Q: What does DD-RSH-CAM with spin-orbit coupling give for MgAl2Te4 [I-42m]?
A: The calculated lowest direct band-to-band transition energy minus band gap in DD-RSH-CAM is 0.00 eV.

Q: What does DD-RSH-CAM with spin-orbit coupling give for TaBiSr2O6 [P21/c]?
A: The calculated lowest direct band-to-band transition energy minus band gap in DD-RSH-CAM is 0.10 eV.

Q: What does DD-RSH-CAM with spin-orbit coupling give for InBiBa2S5 [Cmc21]?
A: The calculated lowest direct band-to-band transition energy minus band gap in DD-RSH-CAM is 0.46 eV.

Task: estimate the DD-RSH-CAM with spin-orbit coupling result for rosiaite-type CaSb2O6.
Answer: calculated lowest direct band-to-band transition energy minus band gap in DD-RSH-CAM 0.26 eV

Task: estimate the DD-RSH-CAM with spin-orbit coupling result for TlAsO3 [R-3].
Answer: calculated lowest direct band-to-band transition energy minus band gap in DD-RSH-CAM 0.09 eV

Task: estimate the DD-RSH-CAM with spin-orbit coupling result for Hf2TiGeO8 [I-4].
Answer: calculated lowest direct band-to-band transition energy minus band gap in DD-RSH-CAM 0.35 eV

Q: What does DD-RSH-CAM with spin-orbit coupling give for matlockite (PbClF) [P4/nmm]?
A: The calculated lowest direct band-to-band transition energy minus band gap in DD-RSH-CAM is 0.13 eV.

Task: estimate the DD-RSH-CAM result for tetragonal Na3PS4 [P-421c].
Answer: calculated lowest direct band-to-band transition energy minus band gap in DD-RSH-CAM 0.00 eV